Computed values

With r2SCAN+rVV10, we obtain for a t-ZrO$_{2}$ (112) slab in vacuum (P42/nmc, 8 cation layers) (indexed on a 3.6 × 3.6 × 5.2 Å cell, with 3 HF taken up on each face per 37 Å² cell) (remark: not checked against measurements; it may have no barrier to the lower form; only metastable) a specific surface energy (mean of both faces, relative to the crystal and free HF at 0 K) of -0.95 J/m2, an energy measured from the monoclinic (P21/c) bulk and a reservoir of free HF at 0 K of -213.8 meV per cation, an adsorption energy per HF relative to the bare film (negative if favorable) of -2.226 eV and a ΔE above the lowest-energy configuration found for the same film of 32 meV per cation. With r2SCAN+rVV10, we obtain for a free-standing (011) film of 8 cation layers cut from monoclinic (P21/c) HfO2 (with 1 × (3 O replaced by 2 N) on each face per 37 Å² cell) (remark: not checked against measurements) a specific surface energy (mean of both faces, relative to the crystal and free NH3 and H2O at 0 K) of 4.22 J/m2, an E$_{rel}$ w.r.t. bulk monoclinic P21/c, NH$_{3}$(g) and H$_{2}$O(g) at 0 K of 1226.9 meV per cation, a ΔE$_{rxn}$ for the bare film reacting with NH$_{3}$ to release H$_{2}$O, per 3 O exchanged for 2 N (negative = exothermic) of 5.200 eV, a magnitude of the vacuum-level step across the film of 0.00 eV and an IP − IP_bare (each from the bulk valence band edge and averaged over both faces) of -0.40 eV. With PBEsol on r2SCAN+rVV10 geometries, we obtain for an m-Hf$_{0.5}$Zr$_{0.5}$O$_{2}$ (001) slab in vacuum (P21/c, 6 cation layers) (Hf and Zr in alternate planes, with 1 HCl taken up on each face per 27 Å² cell) (remark: not checked against measurements) a specific surface energy (mean of both faces, relative to the crystal and free HCl at 0 K) of 0.46 J/m2, an energy measured from the monoclinic (P21/c) bulk and a reservoir of free HCl at 0 K of 127.9 meV per cation, a ΔE$_{bulk}$ of the parent phase relative to the m-phase (P21/c) of 0.1 meV per cation and an adsorption energy per HCl relative to the bare film (negative if favorable) of -1.922 eV.